Calculated properties

We ran r2SCAN shifted to the HSE06 gap on monoclinic SmYNCl3 (space group No. 12) (remark: 4f levels left out) and found that its direct absorption onset at α = 1 μm⁻¹ is 3.87 eV, its calculated absorption onset relative to the band gap is 0.81 eV, its direct absorption onset at α = 10 μm⁻¹ is 4.56 eV, its α_dir(589 nm) is 0.00 per μm and its limiting efficiency of a 0.5-micrometre-thick solar cell based on the direct absorption spectrum is 0.1 %. We ran r2SCAN+U shifted to the HSE06 gap on Ag2VO(P2O7) (space group P21/c) and found that its direct absorption onset at α = 1 μm⁻¹ is 3.84 eV, its calculated absorption onset relative to the band gap is 0.23 eV, its direct absorption onset at α = 10 μm⁻¹ is 4.30 eV, its α_dir(589 nm) is 0.00 per μm and its limiting efficiency of a 0.5-micrometre-thick solar cell based on the direct absorption spectrum is 0.2 %. When rhombohedral Li2CaHgCl6 (space group No. 146) is calculated with r2SCAN shifted to the HSE06 gap, the direct absorption onset at α = 1 μm⁻¹ is 4.33 eV, the calculated absorption onset relative to the band gap is 0.17 eV, the direct absorption onset at α = 10 μm⁻¹ is 4.63 eV, the α_dir(589 nm) is 0.00 per μm and the limiting efficiency of a 0.5-micrometre-thick solar cell based on the direct absorption spectrum is 0.0 %. We ran r2SCAN+U shifted to the HSE06 gap on Tb2NiMnO6 (space group P21/c) (remark: 4f levels left out) and found that its direct absorption onset at α = 1 μm⁻¹ is 3.35 eV, its calculated absorption onset relative to the band gap is 0.32 eV, its direct absorption onset at α = 10 μm⁻¹ is 3.41 eV, its α_dir(589 nm) is 0.00 per μm and its limiting efficiency of a 0.5-micrometre-thick solar cell based on the direct absorption spectrum is 1.7 %. When monoclinic C13H15NO4S (space group No. 4) is calculated with r2SCAN+rVV10 shifted to the HSE06 gap, the direct absorption onset at α = 1 μm⁻¹ is 4.52 eV, the calculated absorption onset relative to the band gap is 0.08 eV, the direct absorption onset at α = 10 μm⁻¹ is 4.77 eV, the α_dir(589 nm) is 0.00 per μm and the limiting efficiency of a 0.5-micrometre-thick solar cell based on the direct absorption spectrum is 0.0 %. We ran r2SCAN+rVV10 shifted to the HSE06 gap on C16H15NOS (space group Cc) and found that its direct absorption onset at α = 1 μm⁻¹ is 4.69 eV, its calculated absorption onset relative to the band gap is 0.07 eV, its direct absorption onset at α = 10 μm⁻¹ is 4.88 eV, its α_dir(589 nm) is 0.00 per μm and its limiting efficiency of a 0.5-micrometre-thick solar cell based on the direct absorption spectrum is 0.0 %. We ran r2SCAN+U shifted to the HSE06 gap on orthorhombic CsCuCrF6 (space group No. 74) and found that its direct absorption onset at α = 1 μm⁻¹ is 4.75 eV, its calculated absorption onset relative to the band gap is 0.69 eV, its direct absorption onset at α = 10 μm⁻¹ is 5.61 eV, its α_dir(589 nm) is 0.00 per μm and its limiting efficiency of a 0.5-micrometre-thick solar cell based on the direct absorption spectrum is 0.0 %. When C2O3F6 (space group P-1) is calculated with r2SCAN+rVV10 shifted to the HSE06 gap, the direct absorption onset at α = 1 μm⁻¹ is 7.44 eV, the calculated absorption onset relative to the band gap is 0.04 eV, the direct absorption onset at α = 10 μm⁻¹ is 8.36 eV, the α_dir(589 nm) is 0.00 per μm and the limiting efficiency of a 0.5-micrometre-thick solar cell based on the direct absorption spectrum is 0.0 %.